First-principles data

compound & space group & theory & result \\
\hline
Ag$_4$Zn$_7$Ga & P$\bar{3}$m1 & r²SCAN & plasma frequency 7.70 eV; rms Fermi velocity 11.4 ×10⁵ m/s; resistivity times mean free path 10.2 ×10⁻¹⁶ Ω m²; lowest plasma frequency 7.53 eV; highest plasma frequency 7.78 eV; resistivity times mean free path along best axis 9.48 ×10⁻¹⁶ Ω m² \\
SrSiO$_3$ & Pm$\bar{3}$m & r²SCAN + spin-orbit coupling & valence split off energy 0.019 eV; valence spin splitting 0.00 meV; valence spin splitting coefficient α 0.00 eV Å; conduction spin splitting 0.00 meV; conduction spin splitting coefficient α 0.00 eV Å \\
BaTm$_2$Se$_4$ & Pnma & r²SCAN+rVV10 & mean Bader basin volume (Ba) 26.4 Å³; mean Bader basin volume (Tm) 15.2 Å³; mean Bader basin volume (Se) 34.3 Å³ \\
Ca$_2$Ag$_3$Cl$_8$ & C2/m & r²SCAN+rVV10 shifted to the HSE06 gap & refractive index at long wavelengths 2.97; electronic permittivity 8.83; refractive index at 589 nm 1.55; birefringence at long wavelengths 2.266; birefringence at 589 nm 0.642; onset of direct absorption at 1 per μm 0.65 eV \\
Ni2Pd & Fd-3m & r²SCAN & absorption of a small sphere in water (400 to 700 nm) 14 μm²/μm³; absorption of a small sphere in water (700 to 1350 nm) 4.1 μm²/μm³ \\
Cs$_2$S$_6$Sc$_2$U & #12 & r²SCAN+rVV10 & mean electron effective mass 3.70 m_e \\
Ni$_5$Cu$_3$Zn$_3$ & P1 & r²SCAN & elastic constant (C24) 9.9 GPa; elastic constant (C25) -15.2 GPa; elastic constant (C26) 29.3 GPa; elastic constant (C34) 5.7 GPa; elastic constant (C35) 34.3 GPa; elastic constant (C36) -9.4 GPa \\
HoFeGe2 & P21/m & r²SCAN & resistivity times mean free path along worst axis 47.8 ×10⁻¹⁶ Ω m² \\